{"formula": "YMgPd2", "sg": "P4/mmm", "xc": "r2SCAN meta-GGA", "mean Bader effective charge QB of Y [e]": 1.64, "mean Bader effective charge QB of Mg [e]": 1.56, "mean Bader effective charge QB of Pd [e]": -1.60}
{"formula": "monoclinic Cu3O2F2", "sg": "No. 14", "xc": "r2SCAN meta-GGA", "rate of change of the band gap with pressure [meV/GPa]": -6.4, "computed band gap volume deformation potential [eV]": 0.60, "computed logarithmic volume derivative of the minimum direct bandgap [eV]": 0.52, "normalized volume derivative of the magnetic moment, (V/M)(dM/dV)": 0.29, "hydrostatic bulk modulus [GPa]": 93.2}
{"formula": "monoclinic Pd2CuRb3F9", "sg": "No. 12", "xc": "HSE06 hybrid DFT", "computed energy gap [eV]": 3.13}
{"formula": "trigonal Co2NaRb3Cl8", "sg": "No. 164", "xc": "r2SCAN+U+rVV10", "closest Co–Cl contact distance [Å]": 2.22, "closest Na–Cl contact distance [Å]": 2.68, "closest Rb–Cl contact distance [Å]": 3.10}
{"formula": "orthorhombic NiMnLa2Ge4", "sg": "No. 38", "xc": "r2SCAN meta-GGA", "La 5d PDOS at EF (states/eV/La atom)": 0.43, "La 4f PDOS at EF (states/eV/La atom)": 0.10, "Mn 3d PDOS at EF (states/eV/Mn atom)": 0.79, "Ni 3d PDOS at EF (states/eV/Ni atom)": 0.54, "Ge 4s PDOS at EF (states/eV/Ge atom)": 0.048, "Ge 4p PDOS at EF (states/eV/Ge atom)": 0.27}
{"formula": "hexagonal Zn2Rh3La", "sg": "No. 191", "xc": "r2SCAN meta-GGA", "elastic stiffness constant C11 [GPa]": 222, "elastic stiffness constant C12 [GPa]": 104, "elastic stiffness constant C13 [GPa]": 101, "elastic stiffness constant C33 [GPa]": 266, "elastic stiffness constant C44 [GPa]": 57.6}
{"formula": "rhombohedral SnRh2Ac", "sg": "No. 166", "xc": "r2SCAN meta-GGA", "DOS(EF) [per eV per atom]": 0.46}
{"formula": "tetragonal Sc5CS4", "sg": "No. 87", "xc": "r2SCAN meta-GGA", "(ρλ)_max (worst transport axis) [×10⁻¹⁶ Ω m²]": 14.6}